Q: What does DFT-r2SCAN give for a neutral cobalt vacancy defect in CoCuIn2 in P4/mmm, No. 123 (32-atom simulation cell)?
A: The average outward displacement of the defect's nearest neighbors is -0.050 Å and the greatest distance moved by any host atom is 0.114 Å.

Task: estimate the DFT-r2SCAN result for the (110) FeCoPt4Ni4 surface in P4mm, No. 99 (thickness t = 5.6 Å).
Answer: work function 5.08 eV